DFT results

monoclinic (P21/c) HfO2 with La on 12.5% and Ce on 6.25% of cation sites and compensating vacancies on 3.12% of O sites, fully relaxed, single Hf26La4Ce2O62 SQS by DFT-PBEsol (remark: not checked against measurements) → shortest pseudocubic lattice parameter 5.179 Å, length of the middle pseudocubic axis 5.250 Å, longest edge of the pseudocubic cell 5.350 Å
TiN(111) with a full NH adlayer extending the nitrogen sublattice, surface N atom (bonded to H and 3 Ti, and to Hf of the adsorbate; 0.1 Å above the adsorbate-free surface's top heavy atom; one of 2 alike) beside the adsorbed product of the step N-H* + HfCl4 → N-HfCl3* + HCl, areal coverage of 1.08 per square nanometer by r²SCAN on r²SCAN+rVV10 geometries (remark: an idealized termination; the product may have lower forms) → Bader charge on N in the ground state -1.60 e, Bader charge on N in the core-hole state, including the charge of the hole -1.39 e
hydroxylated α-Al2O3(0001) surface with 15.3 bridging OH groups per nm², band of the Al-O stretch of OH bonded to two Al (one mode per cell) at the reacting site after the step O-H* + MoF6 → O-MoF5* + HF, A_cell = 1.4 nm² by DFT-PBEsol (remark: the product may have lower forms) → mean length of the bonds involved in the stretch 1.809 Å
amorphous Si3N4 with 4.3 NH2 and 4.3 NH per nm², reaction [C2H4S2]H* + MoO2Cl2 → [C2H4S2]MoO2Cl* + HCl at a full inhibitor layer of 1,2-ethanedithiol (bound by ethanedithiol + NH2* → C2H5S2* + NH3; 3.4 per nm²), less one molecule per cell,, 1.16 nm² cell by optB88-vdW//r²SCAN+rVV10 (remark: not checked against measurements; its edge-sharing tetrahedra may be unusually reactive; one patch of a glass that a learned potential made; the reference layer relaxed to a lower form; the slab has a lower form) → ΔE‡ relative to the separated reactants 0.06 eV, activation energy from the adsorbed state 0.95 eV, reaction energy from the separated reactants to the adsorbed products -0.25 eV, reaction energy from the separated reactants to the separated products -0.04 eV
bare C54-phase TiSi2(001), N atom (bonded to O, and to 2 Si and Ti of the surface) of intact adsorbed NO, areal coverage of 0.64 per square nanometer by RPBE ΔSCF on r²SCAN+rVV10 geometries (remark: its lab check passed, but had no case like this; the thin slab distorts; the surface is metastable, as it has a lower form; at best metastable, as a reacted form is lower) → Fermi-referenced N 1s XPS binding energy calibrated to a single measured peak 398.67 eV
wurtzite AlN with 12.5% In and 12.5% Y on the cation sublattice, fully relaxed, single Al36In6Y6N48 SQS by r²SCAN+rVV10 → crystal volume per cation-sublattice site 23.44 Å³, c/a lattice parameter ratio 1.587, mean internal coordinate u 0.3846
the aqueous cleavage of the Si-N bond of Si(NH2)3-N(SiH3)2 (a cluster model of silicon nitride) by HF2⁻ with NH4⁺, 3 further explicit waters, etchant at 1 mol/L, its parts already together, associative path by PBE0-D3(BJ)/SMD//B3LYP-D4 (remark: this method missed its lab check; probably overstates the barrier, as another protonated group would leave first; a lower path may exist; ωB97M-V's Si-N barriers are far below those from measured etch rates) → ΔG‡ at 25 °C (maximum rise in G from the reactants or any prior on- or off-path minimum) 96.0 kJ mol⁻¹, log10 of the per-bond transition state theory rate in s⁻¹ at 25 °C with 1 M preformed etchant complex -4.0
adsorbed SiH(CH3)3 on Co(0001) by rev-vdW-DF2 (remark: some starts fell apart, so it may be short-lived) → d_C–Si of the adsorbed species 1.88 Å, d_Si–H of the adsorbed species 1.50 Å
amorphous InGaZnO4 of low density (5.53 g/cm³), O atom (neighbours Ga at 1.83 Å (which has 4 O), Ga at 1.85 Å (4 O), Zn at 2.06 Å (4 O)), defect-free, quenched sample 8 by HSE06 ΔSCF on r²SCAN geometries (remark: not checked against measurements; a learned potential made the glass) → O 1s core-level binding energy shift relative to the O average in the defect-free film 0.20 eV
the gas-phase dissociative electron attachment e⁻ + Si(SiMe3)Cl2 → Si(SiMe3)Cl + Cl⁻ by CCSD(T)//ωB97X-D3(BJ) (remark: not checked against measurements) → thermochemical threshold at 0 K 0.13 eV
rearranged hexagonal La2O3(0001) surface, hydroxylated with OH groups, with 2.5 F/nm² substituted one-for-one for OH, reaction OH(surface) + 1/2 F2(g) → F(surface) + 1/2 O2(g) + 1/2 H2(g), A = 1.20 nm² per surface cell by r²SCAN+rVV10 (remark: not checked against measurements) → avg. reaction energy, zero to current coverage -1.25 eV
elementary step IrCl(CO)* + * → Ir(CO)* + Cl* on Ir(111) by optB88-vdW//rev-vdW-DF2 (remark: the same calculation in rev-vdW-DF2 missed its lab check) → activation barrier relative to the adsorbed reactant 0.68 eV
4H-SiC in P63mc, P on C's site next to a vacancy of C, 4H polytype, charge 0, spin 1/2, on the hexagonal site of C and the quasi-cubic site of C, about Cs symmetry, nucleus: Si with 4 C at 1.88 to 1.89 Å, 3.11 Å from the atom with the most spin, mean of 2 alike by hybrid DFT (HSE06) (remark: this charge is never the stable one) → Voronoi atomic spin population ρ 0.006 electrons, s-orbital spin population in the atom's PAW sphere 0.001 electrons, spin-up minus spin-down p occupation in the atom's PAW sphere 0.002 electrons, d-projected spin magnetization within the atom's PAW sphere 0.001 electrons
Au in Fm-3m, in shear on (110) along [1-10], other stresses relaxed by DFT (r2SCAN) → separation of the neighboring gold atoms pulled apart most when sheared to 0% strain 2.917 Å, separation of the neighboring gold atoms pulled apart most when sheared to 1.4% strain 2.927 Å, separation of the neighboring gold atoms pulled apart most when sheared to 3.5% strain 2.944 Å, separation of the neighboring gold atoms pulled apart most when sheared to 7% strain 2.978 Å, separation of the neighboring gold atoms pulled apart most when sheared to 10.5% strain 3.016 Å, separation of the neighboring gold atoms pulled apart most when sheared to 12.2% strain 3.035 Å
amorphous SiO2 surface with an OH density of 4.1 nm⁻², HfI4 adsorbed on a full inhibitor layer of acetic acid (bound by AcOH + OH* → C2H3O2* + H2O; 3.4 per nm²), less one molecule per cell,, slab cell with a surface area of 1.45 nm² by ωB97M-V//r²SCAN+rVV10 (remark: not checked against measurements; one patch of a glass that a learned potential made; the slab has a lower form) → molecular adsorption energy, E(surface + molecule) − E(surface) − E(molecule) -1.58 eV
SrHfO3 (perovskite, 8 f.u.) with Al-for-Hf substitution (×1) and interstitial H (×1), lowest-energy configuration found, zero stress, space group P1, pseudocubic axes with a ≤ b ≤ c by PBEsol on r²SCAN+rVV10 geometries (remark: not checked against measurements) → a-axis Born effective charge averaged over the Al atoms 3.53 e, average Born dynamical charge of Al along b 3.53 e, mean Al Born charge Z* parallel to the c axis 3.55 e, a-axis Born effective charge averaged over the O atoms -2.69 e, average Born dynamical charge of O along b -2.55 e, mean O Born charge Z* parallel to the c axis -2.66 e
O-deficient site (V_O) with added H close to the a-HfO2/a-InGaZn4O7 interface, in the amorphous InGaZn4O7, 2.7 Å away from interface 1 by hybrid DFT (HSE06) (remark: one site in one model; includes a wider rearrangement of the stack; a lower structure may be missing; the passivant doesn't stay bonded at the defect; not checked against measurements) → energy released on binding a free H atom, with the Fermi level at the valence-band maximum of amorphous InGaZn4O7 5.16 eV, binding energy Eb referenced to an isolated H atom, positive for a bound state, for the Fermi level at the middle of the amorphous InGaZn4O7 band gap 3.92 eV, dissociation energy for release of a free H atom, EF = E_CBM of a-InGaZn4O7 2.69 eV
dissociative electron attachment to gas-phase V(O)H2 yielding V(O)H⁻ + H by PBE0-D3(BJ)//ωB97X-D3(BJ) (remark: not checked against measurements) → thermochemical threshold at 0 K 0.97 eV
gas-phase reaction SbH2(OH) → SbH + H2O by r²SCAN-D4//PBE0-D3(BJ) (remark: not checked against measurements; the products need a change of spin) → one-step activation enthalpy at 298 K 190.5 kJ mol⁻¹
freestanding HfO2 membrane with (011) faces and 8 cation layers, derived from the polar oIII polymorph (Pca2_1), polar c axis, 1 × (3 O → 2 N) per 37 Å² cell on each surface by one-shot HSE06 on r²SCAN+rVV10 orbitals and geometries (remark: this method missed its lab check; the k-mesh can miss a band edge) → bulk-referenced ionization potential of the positively polarized surface 6.57 eV, IE from the bulk valence band edge (P⁻ face) 7.73 eV
the gas-phase reaction Ge(NEt2)4 + H2O → Ge(NEt2)3(OH) + HNEt2 by transition-state theory on ωB97M-V//PBE0-D3(BJ) (remark: not checked against measurements; the barrier from the reactants' complex may be much higher) → base-10 logarithm of the per-molecule reaction rate in s⁻¹ at 200 °C and p(co-reactant) = 100 Pa -7.6, base-10 logarithm of the per-molecule reaction rate in s⁻¹ at 300 °C and p(co-reactant) = 100 Pa -6.0, base-10 logarithm of the per-molecule reaction rate in s⁻¹ at 400 °C and p(co-reactant) = 100 Pa -4.8
gaseous YBr2, name: yttrium dibromide by ωB97X-D3(BJ) → ω_1 (harmonic, 3 modes in ascending order) 38 1/cm, ω_2 (harmonic, 3 modes in ascending order) 243 1/cm, ω_3 (harmonic, 3 modes in ascending order) 308 1/cm
amorphous mixed oxide of indium, gallium and zinc in the atomic proportions 4:1:1, O atom (bonded to 2 In, 1 Ga and 1 Zn at 1.90 to 2.27 Å), no defects, quench #1 by HSE06 on r²SCAN geometries (remark: such values missed their lab check; a learned potential made the glass; the sign means little, as η is near 1) → C_Q (e²qQ/h) of ¹⁷O 2.65 MHz
Al(CH3)2ClI/θ-CuAl2(001) (Al-terminated) by rev-vdW-DF2 → nearest surface Al distance from adsorbate Cl 2.42 Å, nearest surface Al distance from adsorbate I 2.82 Å, d_Al–C of the adsorbed species 1.96 Å, d_Al–Cl of the adsorbed species 2.31 Å, d_Al–I of the adsorbed species 2.71 Å
IrAl intermetallic in Pm-3m, free-standing (111) slab, 0.43 nm thick,, 5 atomic planes thick, aluminum outermost on each side by RPBE on rescaled r²SCAN geometries (remark: this method missed its lab check on elements' work functions) → workfunction ϕ 4.49 eV
Mo(110) (clean surface), reaction MoO2Cl2 → MoO2Cl* + Cl* at a full inhibitor layer of methanesulfonic acid (bound by MeSO3H → CH3SO3* + ½ H2; 5.9 per nm²), slab cell with a surface area of 1.54 nm² by r²SCAN+rVV10 (remark: not checked against measurements; the inhibitors move aside, over an unknown barrier; the top may be a constrained point on the way into the layer) → ΔE‡ relative to the separated reactants 0.22 eV
a-SiOₓ (x = 1.75, Si40O70 model), reaction Si-Si + HF → Si-F + H-Si of one molecule with one Si-Si bond, minimum from a search over such bonds by PBE0-D3(BJ) on r²SCAN+rVV10 geometries (remark: barely checked against measurements; the glass is a bond-switching model; probably about 0.2 eV too low, to judge by coupled cluster on molecules; a higher saddle may lie on the way) → energy of the activated complex relative to the free gas and the bare glass 1.32 eV
tetragonal (P42/nmc) HfO2 with Mg on 6.25% of the cation sites and Ta on 12.5% of the cation sites, stress-free, one quasi-random Hf26Ta4Mg2O64 cell by r²SCAN+rVV10 (remark: not checked against measurements; the tetragonal cell is distorted, and is tetragonal only on average) → shortest pseudocubic lattice parameter 5.026 Å, length of the middle pseudocubic axis 5.044 Å, longest edge of the pseudocubic cell 5.170 Å
non-crystalline Si4O5N2, reaction Si-O + H2O → Si-OH + H-O of one molecule with one Si-O bond, at one 1.67 Å bond in a bridge with Si–O–Si angle 91°, chosen for an energetically low product, nearest neighbours 3 O and 1 N for the attacked Si and 2 Si for the leaving O by PBE0-D3(BJ) on r²SCAN+rVV10 geometries (remark: the same calculation in r2SCAN+rVV10 missed its lab check on reaction energies; a learned potential made the glass) → product-state energy with the free molecule plus empty glass as the zero of energy (negative = more stable) -1.15 eV
[CoCl6]³⁻ dissolved in water, six-coordinate octahedral, total spin 0 by ωB97M-V/SMD//B3LYP-D4 with 12 explicit outer waters (remark: a closed shell was kept, though an open one is lower; a species often fell apart among outer waters) → net intrinsic atomic orbital charge of the outer-sphere water molecules -0.68 e
adsorbate-free Cu(111), one impact of a neutral 5 eV H atom, incident along the normal, on a line that passes 0.71 Å from Cu at the top and 1.90 Å from Cu at the top, slab at 0 K by r²SCAN molecular dynamics (remark: the total energy wasn't well conserved; the error in the total energy is over a tenth of the energy lost; one trajectory, not a mean; leaves out the loss to the electrons, which may be larger) → total kinetic energy of the atoms remaining at the end of the 84 fs trajectory 0.15 eV, increase in potential energy at the end of the 84 fs run 0.18 eV, E_diss (damping into the surrounding solid, end of the 84 fs run) 0.01 eV
Ta in Im-3m, free-standing (110) slab, 0.47 nm thick,, thickness 2 ML, temperature 300 K, current direction [1-1-1] by PBEsol on rescaled r²SCAN geometries (remark: not checked against measurements) → G_ball/W (ΔEF = -0.2 eV) 10.2 G₀/nm, G_ball/W (ΔEF = -0.1 eV) 10.5 G₀/nm, G_ball/W (ΔEF = +0.1 eV) 10.3 G₀/nm, G_ball/W (ΔEF = +0.2 eV) 9.78 G₀/nm